Crystal	Space group	Case	Method	Average DOS within approximately ±0.4 eV of the Fermi level [states/eV per atom]
CaCuAuSn2	P2/m, monoclinic	1 + 1 superlattice	optPBE-vdW	0.384
1T-PtSe2	-	-	MS2	0.214